Simulation summary

## R3m InGaZnO₄ with W substituted for 6.25% of the Ga atoms (7.7×10²⁰ cm⁻³), Ga and Zn in separate layers, periodic neutral dopants, undoped r2SCAN lattice, site symmetry 3m, no SOC
r2SCAN results
remark: not checked against measurements; another form is close in energy, and other methods may prefer it
centroid of the second-lowest majority-spin W d band in the conduction band, measured from the valence band maximum: 3.67 eV
second-lowest majority-spin W d conduction-band level bottom above the VBM: 3.64 eV
top of the second-lowest spin-majority W d sub-band lying in the conduction band relative to the valence band maximum: 3.72 eV
filling of the second majority-spin W d level counted up from the lowest, in the conduction band: 0.0 %
second-lowest majority-spin W d conduction-band level weight on W: 60 %